When rhombohedral Rb₂TiCl₆ (space group R3̄, rhombohedral) (fixed Rb₂ZrCl₆ cell) is calculated with SG4, the relative permittivity ε_r (electronic contribution, averaged over directions) is 3.150, the orientationally averaged refractive index in the long-wavelength limit is 1.775 and the refractive index difference n_e − n_o is 0.001.
We ran r²SCAN on Mg4Al3GaAs4O4 (space group P1) and found that its relative permittivity ε_r (electronic contribution, averaged over directions) is 6.586 and its orientationally averaged refractive index in the long-wavelength limit is 2.566.
When tetragonal Rb₂AsOF₅ (space group I4mm, tetragonal) is calculated with GGA-PBEsol, the relative permittivity ε_r (electronic contribution, averaged over directions) is 2.128, the orientationally averaged refractive index in the long-wavelength limit is 1.459 and the refractive index difference n_e − n_o is 0.014.
We ran r²SCAN+D3(BJ) on ScVO4 (space group P2/c) (at 6 GPa) and found that its relative permittivity ε_r (electronic contribution, averaged over directions) is 6.120 and its orientationally averaged refractive index in the long-wavelength limit is 2.474.
When Mg3SeO2 (space group Cmc21) is calculated with GGA-PBEsol, the relative permittivity ε_r (electronic contribution, averaged over directions) is 4.259, the lattice thermal conductivity at 300 K, averaged over x, y and z is 7.177 W/mK, the isotopically pure lattice thermal conductivity κ_pure at 300 K, averaged over x, y and z is 7.358 W/mK and the orientationally averaged refractive index in the long-wavelength limit is 2.064.
We ran r²SCAN+D4 on monoclinic Zn₃CdO₂S₂ (space group C2, monoclinic) (+2% (001) biaxial strain) and found that its relative permittivity ε_r (electronic contribution, averaged over directions) is 5.418 and its orientationally averaged refractive index in the long-wavelength limit is 2.328.
We ran SG4 on RbICl2 (space group R-3m) and found that its relative permittivity ε_r (electronic contribution, averaged over directions) is 3.318, its orientationally averaged refractive index in the long-wavelength limit is 1.821 and its refractive index difference n_e − n_o is 0.471.
We ran r²SCAN on monoclinic KNa₅O₂S (space group Cm, monoclinic) and found that its relative permittivity ε_r (electronic contribution, averaged over directions) is 3.138 and its orientationally averaged refractive index in the long-wavelength limit is 1.771.
When tetragonal SnCd₂Hg₂Se₅ (space group I4̄m2, tetragonal) is calculated with AK13 (remark: doubtful), the relative permittivity ε_r (electronic contribution, averaged over directions) is 7.555 and the orientationally averaged refractive index in the long-wavelength limit is 2.749.
We ran r²SCAN on Ca2CdZn2Te5 (space group I-4m2) and found that its relative permittivity ε_r (electronic contribution, averaged over directions) is 5.989 and its orientationally averaged refractive index in the long-wavelength limit is 2.447.
When tetragonal Li₂CdSnTe₄ (space group I4̄, tetragonal) is calculated with GGA-PBEsol (remark: doubtful), the relative permittivity ε_r (electronic contribution, averaged over directions) is 7.739 and the orientationally averaged refractive index in the long-wavelength limit is 2.782.
When orthorhombic BaN₆ (space group Fddd, orthorhombic) is calculated with r²SCAN, the relative permittivity ε_r (electronic contribution, averaged over directions) is 2.854 and the orientationally averaged refractive index in the long-wavelength limit is 1.690.
We ran GGA-PBEsol on SnZrSe4 (space group I-4) (remark: doubtful) and found that its relative permittivity ε_r (electronic contribution, averaged over directions) is 8.497 and its orientationally averaged refractive index in the long-wavelength limit is 2.915.
When trigonal RbGeSbBr₆ (space group P312, trigonal) is calculated with r²SCAN+D3(BJ)-ATM, the relative permittivity ε_r (electronic contribution, averaged over directions) is 3.803 and the orientationally averaged refractive index in the long-wavelength limit is 1.950.
When monoclinic ordered CdI₀.₅Cl₁.₅ (space group Cm, monoclinic) is calculated with r²SCAN, the relative permittivity ε_r (electronic contribution, averaged over directions) is 3.606 and the orientationally averaged refractive index in the long-wavelength limit is 1.899.
We ran AK13 on hexagonal BaSn₃O₄ (space group P6̄2c, hexagonal) and found that its relative permittivity ε_r (electronic contribution, averaged over directions) is 4.982 and its orientationally averaged refractive index in the long-wavelength limit is 2.232.
We ran r²SCAN on monoclinic Rb₃Sc₃TeSe₅ (space group Cm, monoclinic) and found that its relative permittivity ε_r (electronic contribution, averaged over directions) is 5.944 and its orientationally averaged refractive index in the long-wavelength limit is 2.438.
When orthorhombic ZnAlGaO₄ (space group Imma, orthorhombic) is calculated with r²SCAN, the relative permittivity ε_r (electronic contribution, averaged over directions) is 3.526 and the orientationally averaged refractive index in the long-wavelength limit is 1.878.
When rhombohedral Zn₂Cd₃S₃Se₂ (space group R3m, rhombohedral) is calculated with r²SCAN+D4 (remark: doubtful), the relative permittivity ε_r (electronic contribution, averaged over directions) is 6.001 and the orientationally averaged refractive index in the long-wavelength limit is 2.450.
We ran r²SCAN on Y4Te3Se4 (space group C2/m) and found that its relative permittivity ε_r (electronic contribution, averaged over directions) is 7.594 and its orientationally averaged refractive index in the long-wavelength limit is 2.756.
We ran r²SCAN+D3(BJ) on monoclinic CsI₂ (space group C2/m, monoclinic) (+2% (100) biaxial strain) and found that its relative permittivity ε_r (electronic contribution, averaged over directions) is 3.903 and its orientationally averaged refractive index in the long-wavelength limit is 1.976.
When rhombohedral BaTiO₃ is calculated with r²SCAN+D3(BJ)-ATM, the relative permittivity ε_r (electronic contribution, averaged over directions) is 5.331, the orientationally averaged refractive index in the long-wavelength limit is 2.309 and the refractive index difference n_e − n_o is -0.099. When BaTiO3 (P4mm) is measured, the electronic permittivity is 5.8 (from n squared). When BaTiO3 (perovskite, P4mm) is measured, the refractive index is 2.4. When BaTiO3 (tetragonal, P4mm) is measured, the size of the birefringence is 0.073 (single crystal, 293 K, average of four crystals, optically negative).
When cubic Cs₂TiTeO₆ (space group Fm3̄m, cubic) is calculated with GGA-PBEsol (remark: doubtful), the relative permittivity ε_r (electronic contribution, averaged over directions) is 7.071 and the orientationally averaged refractive index in the long-wavelength limit is 2.659.
When monoclinic Ba₂SrPbTeS₃ (space group Pm, monoclinic) is calculated with r²SCAN, the relative permittivity ε_r (electronic contribution, averaged over directions) is 5.835 and the orientationally averaged refractive index in the long-wavelength limit is 2.416.
When tetragonal SrZn₃S₄ (space group P4/mmm, tetragonal) is calculated with AK13 (remark: doubtful), the relative permittivity ε_r (electronic contribution, averaged over directions) is 7.032 and the orientationally averaged refractive index in the long-wavelength limit is 2.652.
When rhombohedral NaScBi₂O₆ (space group R3, rhombohedral) (+3% (0001) biaxial strain) is calculated with N12 (remark: doubtful), the relative permittivity ε_r (electronic contribution, averaged over directions) is 6.939 and the orientationally averaged refractive index in the long-wavelength limit is 2.634.
When monoclinic Ag₂Al₂STeSe₂ (space group C2, monoclinic) (+0.5% (001) biaxial strain) is calculated with GGA-PBEsol (remark: doubtful), the relative permittivity ε_r (electronic contribution, averaged over directions) is 7.578 and the orientationally averaged refractive index in the long-wavelength limit is 2.753.
When rhombohedral LiAu₂BiCl₆ (space group R3̄, rhombohedral) is calculated with r²SCAN+D4, the relative permittivity ε_r (electronic contribution, averaged over directions) is 4.418, the orientationally averaged refractive index in the long-wavelength limit is 2.102 and the refractive index difference n_e − n_o is -0.248.
We ran GGA-PBEsol on tetragonal HgTl₂Cl₂ (space group I4/mmm, tetragonal) and found that its relative permittivity ε_r (electronic contribution, averaged over directions) is 4.649 and its orientationally averaged refractive index in the long-wavelength limit is 2.156.
We ran GGA-PBEsol on chalcopyrite CuBSe₂ (space group I4̄2d, tetragonal) (+1% (001) biaxial strain) (remark: doubtful) and found that its relative permittivity ε_r (electronic contribution, averaged over directions) is 9.927 and its orientationally averaged refractive index in the long-wavelength limit is 3.151.
When monoclinic CsBeCl₃ (space group C2/m, monoclinic) is calculated with r²SCAN, the relative permittivity ε_r (electronic contribution, averaged over directions) is 2.498 and the orientationally averaged refractive index in the long-wavelength limit is 1.581.
When CsRbLi2HfSe4 (space group P2) is calculated with GGA-PBEsol, the relative permittivity ε_r (electronic contribution, averaged over directions) is 4.146 and the orientationally averaged refractive index in the long-wavelength limit is 2.036.